## monoclinic HfO$_{2}$ in P2$_{1}$/c, no. 14, cobalt interstitial (Co$_{\mathrm{i}}$), total magnetic moment 2 μB for q = +1 and 1 μB for q = 0, metastable configuration at q = +1
DD-r2SCAN + one-dimensional multiphonon theory with HSE06 coupling results
remark: near or past the s-wave limit, so it only shows fast capture; such values missed their lab check badly, and real capture can be far faster
direct MPE electron capture cross section at 300 K (initial charge +1): 1.6e-13 cm²

## diamond cubic Si, vacancy–oxygen complex (V$_{\mathrm{Si}}$–O$_{\mathrm{i}}$), spin magnetic moments of 1 and 0 μB in charge states +1 and 0, respectively
DD-r2SCAN + one-dimensional multiphonon theory with HSE06 coupling results
remark: a lower electronic state was found; such values missed their lab check badly, and real capture can be far faster
direct NMP hole capture cross section, 300 K, charge state 0: 2.4e-16 cm²